Calculated properties

Si(110), with one H on each top Si atom, etch step (*Si)(*SiH)2Si(NH2) + HF(g) → (*Si)(*SiH)SiF(NH2) + *SiH2 (HF breaking the Si-Si chain bond), 1.25 nm² cell | r2SCAN+rVV10 | product Si-F bond length (new bond): 1.63 Å | product Si-H bond length (new bond): 1.50 Å